| Formula | Symmetry | Case | Method | Remark | Result |
|---|---|---|---|---|---|
| tetragonal Ir$_4$Rh$_4$Ni | I4/mmm | - | HSE06 | - | electronic density of states near the Fermi level (within about 0.2 eV) 0.891 states/eV per atom |
| monoclinic Mg$_2$TaN$_3$(010) slab | C2/m | film thickness 4.6 Å | HSE06 | - | electron affinity 4.54 eV |
| monoclinic Y$_3$Sc$_5$N$_8$ | Cm | C-for-N substitution (C$_{\mathrm{N}}$) (site 4 of 8), 1 of 16 replaced | vdW-DF3-opt1 | doubtful: it includes the strain energy of another functional's geometry | substitution energy E$_{sub}$ 4.20 eV |
| tetragonal Rb$_2$KVOF$_5$ | I4mm | Na-for-Rb substitution (Na$_{\mathrm{Rb}}$), 1 of 6 replaced | r²SCAN | doubtful: the run may have ended in a false, metastable or unconverged electronic or spin state | total spin magnetic moment of the cell 1 μ_B; maximum atom-resolved spin moment 0.761 μ_B |
| rhombohedral InSbSe$_2$(11$\bar{2}$0) slab | R$\bar{3}$m | film thickness 6.2 Å | HSEsol | - | WF 3.99 eV |
| rhombohedral ordered Hf$_{0.75}$Ti$_{0.25}$S$_2$ | R$\bar{3}$m | - | r²SCAN+D3(BJ) | - | conduction-band effective mass 0.62 m₀ |
| tetragonal ScRuPtSn | I$\bar{4}$m2 | - | r²SCAN+SOC | - | formation enthalpy -0.75 eV/atom |
| orthorhombic Zr$_5$Zn$_2$Sn | Fmmm | neutral Zr vacancy (V$_{\mathrm{Zr}}$) (11-fold site), 32-atom simulation cell, with respect to the elemental phases | PBEsol | - | defect formation energy 2.34 eV |